Simulation summary

Bi₂Te₁.₄₆₇Se₁.₅₃₃ [R-3m, No. 166], statistically disordered mixed crystal by r2SCAN+rVV10 → atomic volume 32 A^3/atom